Calculated properties

Formula; Space group; Case; Functional; Remark; E_form [eV/atom]
AlGa₂As₃; C222; -; DFT (PBEsol); -; -0.35
Pt₂Pd₃RuSi₃; Amm2; -; DFT (PBEsol); -; -0.66
SnPd₂; Cmc2₁; -; MACE-MPA-0 (machine-learned potential); -; -0.51
Ag₃Mg₄Ge; R3̄m; -; PET-MAD-S 1.6 (machine-learned potential); -; -0.19
SnPbLa₂O₆; R3; -; r2SCAN meta-GGA; -; -2.64
Cu₃AgPd₂; I4/mmm; I4/mmm order with 67% unlike pairs; DFT (PBEsol); -; -0.07
In6AlSb7; R3; -; PBEsol+D3(BJ); doubtful: it includes the strain energy of another functional's geometry; 0.01
InAg₆Ni₂; Immm; -; HSE06 hybrid DFT; -; 0.14
WZrSrO₆; P312; -; SCAN; doubtful: it includes the strain energy of another functional's geometry; -3.11
AlIn₃P₂Sb₂; Pm; -; DFT (PBEsol); -; -0.14
BiCsSe₂; R3m; -; DFT-LDA; -; -0.80
Sc₂S₂Te; P3̄m1; -; PET-OMat-S (machine-learned potential); -; -1.58
GaPd₂Ti₂Sb; Ama2; -; PET-OMat-S (machine-learned potential); -; -0.58
PtPdCaGe₂; I4̄m2; -; r2SCAN meta-GGA; -; -0.77
IrTeBr; P3m1; -; vdW-DF; -; -0.27
CoIrV₆; I4/mmm; -; DFT (PBEsol); -; -0.25
Sc4RuCu2Zn; R-3m; -; HSE06 hybrid DFT; -; -0.45
SnGeO₄; Cmmm; -; r2SCAN meta-GGA; -; -1.83
Co₈TiY₃; R3m; -; OFR2; doubtful: it includes the strain energy of another functional's geometry; -0.17
Au₂CaSrSi₂; P3̄m1; -; HSE06 hybrid DFT; doubtful: it includes the strain energy of another functional's geometry; -0.61
SnTl₂H₅F; I4mm; -; DFT (PBEsol); -; -0.09
ScGdP₂; R3̄m; -; MACE-MPA-0 (machine-learned potential); -; -1.54
BeSiSb2; Aem2; -; r2SCAN meta-GGA; -; 0.07
TiZr₃Se₈; Imm2; -; DFT (PBEsol); -; -1.13
Pt₃RuGeSi₃; R3; -; r2SCAN meta-GGA; doubtful: it includes the strain energy of another functional's geometry; -0.38
Au₂InSb; P4/mmm; -; DFT (PBEsol); -; -0.11
ZnY2GeN4; I-42m; -; PET-OMat-S (machine-learned potential); -; -0.78
Al₄BAs₃Sb₂; Cm; -; optB88-vdW; doubtful: it includes the strain energy of another functional's geometry; -0.28
CuAg₂PS₄; I4̄2m; -; DFT (PBEsol); -; -0.20
Zr2PtNi3In2; P-4m2; -; HSE06 hybrid DFT; -; -0.60
TcRb₂CsO₄; I4̄2m; -; DFT (PBEsol); doubtful: the cells may be in different spin or electronic states, so their differences needn't come from the stated change; -1.57
SnNi₅; Cmmm; -; r2SCAN-L; doubtful: it includes the strain energy of another functional's geometry; -0.05